1. second transition state in the aqueous cleavage of the Si-Si bond of SiH(NH2)2-SiH3 (a cluster model of silicon-rich nitride) by F⁻, 3 further explicit waters, etchant at 1 mol/L, associative path; at this point: Si-Si breaks: B3LYP-D4/C-PCM length of the Si–Si bond to the leaving group 3.144 Å, imaginary-mode frequency ν_i (magnitude) 94 cm⁻¹
2. the second transition state in the aqueous cleavage of the Si-Si bond of Si(SiH3)2F-SiH3 (a cluster model of silicon) by water (helped by H3PO4), 3 further explicit waters, etchant at 1 mol/L, associative path; at this point: Si-Si breaks: B3LYP-D4/C-PCM length of the Si–Si bond to the leaving group 3.575 Å, imaginary-mode frequency ν_i (magnitude) 76 cm⁻¹
3. the first intermediate in the aqueous cleavage of the Si-Si bond of SiH(OSiH3)(SiH3)-SiH3 (a cluster model of silicon's native oxide) by water (helped by NH3), 3 further explicit waters, etchant at 1 mol/L, associative path; at this point: adduct: B3LYP-D4/C-PCM length of the Si–Si bond to the leaving group 2.353 Å
4. third intermediate in the aqueous cleavage of the Si-Si bond of SiF3-SiF3 (a cluster model of silicon) by HF2⁻, 3 further explicit waters, etchant at 1 mol/L, associative path; at this point: with the bond broken and a new group on the center: B3LYP-D4/C-PCM length of the Si–Si bond to the leaving group 4.514 Å
5. second transition state in the aqueous oxidation of the Si-Si bond of Si(OH)3-SiH(SiH3)2 (a cluster model of silicon) by HO2⁻, 3 further explicit waters, etchant at 1 mol/L, multistep oxidation; at this point: Si-O forms, Si-Si breaks, O-O breaks and H transfer: B3LYP-D4/C-PCM length of the Si–Si bond to the leaving group 2.526 Å, imaginary-mode frequency ν_i (magnitude) 414 cm⁻¹
6. third transition state in the aqueous cleavage of the Si-Si bond of SiH(OSiH3)(SiH3)-SiH3 (a cluster model of silicon's native oxide) by F⁻ with NH4⁺, 3 further explicit waters, etchant at 1 mol/L, its parts already together, associative path; at this point: 2 H transfers: B3LYP-D4/C-PCM length of the Si–Si bond to the leaving group 4.012 Å, imaginary-mode frequency ν_i (magnitude) 1234 cm⁻¹
7. second transition state in the aqueous cleavage of the Si-Si bond of Si(OH)3-Si(OH)3 (a cluster model of silicon) by OH⁻, 3 further explicit waters, etchant at 1 mol/L, associative path; at this point: Si-Si breaks: B3LYP-D4/C-PCM length of the Si–Si bond to the leaving group 2.974 Å, imaginary-mode frequency ν_i (magnitude) 142 cm⁻¹
8. the first transition state in the aqueous oxidation of the Si-Si bond of SiHF-Si on an edge of a ten-atom cage cut from silicon and capped with H, as on a (100) face (a cluster model of silicon) by H2SO5, 3 further explicit waters, etchant at 1 mol/L, its parts already together, multistep oxidation; at this point: Si-O forms and H transfer: B3LYP-D4/C-PCM length of the Si–Si bond to the leaving group 2.354 Å, imaginary-mode frequency ν_i (magnitude) 114 cm⁻¹, d(Si–O) of the forming bond 1.836 Å, ∠(incoming group···central atom–leaving group) 96 deg